* Al2B2Cr3 (space group Cmmm, No. 65): PET-OMat-S (machine-learned potential) (remark: not the ground state) average volume per atom 11 A^3/atom
* Pb2SnTe4Zn (space group C2/m, No. 12): DFT-r2SCAN (remark: doubtful: it includes the strain energy of another functional's geometry) formation enthalpy -0.3 eV atom⁻¹
* Au2CuInPd (space group P3m1, No. 156): DFT-r2SCAN (remark: doubtful: it includes the strain energy of another functional's geometry) formation enthalpy -0.2 eV atom⁻¹
* Nb6PbTi (space group Amm2, No. 38), on the lattice of TiNb6Ga: DFT-PBEsol DOS near EF (about ±0.2 eV) 0.962 states/eV per atom
* GeNi5 (space group C2/m, No. 12), +1% biaxial strain in the (100) plane: DFT-r2SCAN maximum distance from Ni to its first-shell neighbors 2.540 Å, out-of-plane strain normal to (100) -0.825 %
* Fe4GaSc5 (space group P4/mmm, No. 123): PBEsol+DMFT maximum long-time d-shell magnetic moment in the paramagnetic phase 1.350 μ_B, largest equal-time local magnetic moment of any d shell 2.114 μ_B, quasiparticle mass renormalization 2.281
* CdO4TiV (space group Cm, No. 8): WC net magnetic moment μ 0.3 μ_B/atom
* BaCaRh2O8 (space group C2): DFT-r2SCAN formation enthalpy -1.4 eV atom⁻¹